Calculated properties

[r2SCAN+rVV10] a 5-atom Pd cluster on monolayer 1T-PtSe2, lowest heaped or upright form: shortest Pd-Pd distance within the cluster = 2.60 Å, shortest distance to a surface Se atom = 2.40 Å, net Bader charge on the cluster = 0.19 e, net Hirshfeld spin moment on the cluster = 0.0 μB, adhesion energy against the free cluster frozen in this shape (positive if bound) = 5.88 eV